Computed values

initially bare Ni(111), after adsorbing 9.6 S per nm², 0.62 nm² cell | r2SCAN+rVV10 (remark: a rebuilt layer, which a real surface needn't reach; from a provisional projection; its electronic state is in doubt) | mean S-Ni ICOHP (added S bonded to 4 Ni): -2.38 eV | mean S-Ni bond order ICOBI (added S bonded to 4 Ni): 0.37